Simulation summary

* monoclinic Ga2O3, As at the Ga position (As_Ga), octahedral Ga site, neutral, 1e20 defects/cm³: PBEsol (partly with r2SCAN force constants) + T-matrix and Boltzmann transport (remark: the same calculation in r2SCAN missed its lab check; the longest shear waves are probably too slow) ⟨τph-def⁻¹⟩ at 1 THz (IFC perturbation only) 0.19 ns⁻¹
* C [Fd-3m, #227], As interstitial (As_i), charge +1, 2 unpaired electrons, no free-carrier scattering, 1e20 defects/cm³: r2SCAN + T-matrix and Boltzmann transport (remark: this method missed its lab check on dopants that give free carriers; leaves out scattering by the defect's spin or reorientation) ⟨τph-def⁻¹⟩ at 4 THz (IFC perturbation only) 2.3 ns⁻¹, ⟨τph-def⁻¹⟩ at 6 THz (IFC perturbation only) 18 ns⁻¹, ⟨τph-def⁻¹⟩ at 8 THz (IFC perturbation only) 110 ns⁻¹, ⟨τph-def⁻¹⟩ at 12 THz (IFC perturbation only) 150 ns⁻¹, ⟨τph-def⁻¹⟩ at 16 THz (IFC perturbation only) 190 ns⁻¹, ⟨τph-def⁻¹⟩ at 24 THz (IFC perturbation only) 140 ns⁻¹